{"formula": "interstitial B at the Σ9 (221)[1-10] symmetric tilt grain boundary in fluorite CoSi2", "case": "0.79 solute atoms per nm²", "xc": "r²SCAN", "shortest B-Co distance [Å]": 1.87, "shortest B-Si distance [Å]": 2.21, "Bader charge of the B solute [e]": -0.54, "expansion normal to the boundary, relative to the clean one [Å]": 0.08}
{"formula": "Co (cobalt metal)", "sg": "Fm-3m, no. 225", "case": "vacancy-trapped boron, ferromagnetic, B next to 12 Co", "xc": "RPBE", "shortest B-Co distance [Å]": 2.45, "distance of B from the nearest ideal Co site (a vacated one) [Å]": 0.00}